Relaxed structures from a DFT study of the reaction Ni(CH2CHCH2)(Cp)* → Ni(Cp)* + CH2CHCH2* on Al/Ni-terminated NiAl(110) precovered with 10.7 H per nm²

They can include metastable forms and reference structures, such as a clean host or a free molecule. Learned potentials proposed many of the starting structures, and made any amorphous part.

A slab (Al32H10Ni32), relaxed in rev-vdW-DF2 with the first 32 atoms held:
74
Lattice="9.9787 0 0 -3.3262 9.408 0 0 0 27.5" pbc="T T F"
Ni 0 0 6
Al 2.495 0 6
Ni 4.989 0 6
Al 7.484 0 6
Al -0.832 2.352 6
Ni 1.663 2.352 6
Al 4.158 2.352 6
Ni 6.652 2.352 6
Ni -1.663 4.704 6
Al 0.832 4.704 6
Ni 3.326 4.704 6
Al 5.821 4.704 6
Al -2.495 7.056 6
Ni 0 7.056 6
Al 2.495 7.056 6
Ni 4.989 7.056 6
Al 0.832 1.176 8.037
Ni 3.326 1.176 8.037
Al 5.821 1.176 8.037
Ni 8.316 1.176 8.037
Ni 0 3.528 8.037
Al 2.495 3.528 8.037
Ni 4.989 3.528 8.037
Al 7.484 3.528 8.037
Al -0.832 5.88 8.037
Ni 1.663 5.88 8.037
Al 4.158 5.88 8.037
Ni 6.653 5.88 8.037
Ni -1.663 8.232 8.037
Al 0.832 8.232 8.037
Ni 3.326 8.232 8.037
Al 5.821 8.232 8.037
Al 4.138 2.349 10.033
Al 9.128 2.349 10.034
Al -2.453 7.044 10.034
Al 2.537 7.043 10.034
Ni -3.319 9.396 10.039
Al -0.824 9.402 10.005
Ni 1.671 9.396 10.039
Al 4.166 9.403 10.006
Ni 1.658 2.368 10.085
Ni 6.647 2.368 10.087
Al 0.838 4.698 10.125
Al 5.828 4.698 10.125
Ni 0.031 7.033 10.088
Ni 5.02 7.032 10.089
Ni -1.658 4.695 10.222
Ni 3.333 4.696 10.221
Ni 3.284 1.124 12.035
Ni 8.274 1.127 12.036
Ni -1.599 8.27 12.044
Ni 3.39 8.269 12.043
Al 0.818 1.12 12.053
Al 5.806 1.119 12.054
Al 0.88 8.274 12.061
Al 5.869 8.277 12.06
Ni -0.131 3.313 12.156
Ni 4.854 3.311 12.154
Al 2.362 3.556 12.186
Al 7.351 3.554 12.187
Al -0.678 5.83 12.183
Al 4.313 5.828 12.185
Ni 1.817 6.085 12.159
Ni 6.807 6.088 12.158
H 3.691 2.453 13.041
H 8.683 2.457 13.041
H -2.004 6.932 13.042
H 2.988 6.929 13.041
H -0.574 9.233 13.012
H 4.419 9.23 13.012
H 0.979 3.311 13.329
H 5.963 3.326 13.326
H 0.7 6.108 13.328
H 5.69 6.094 13.328
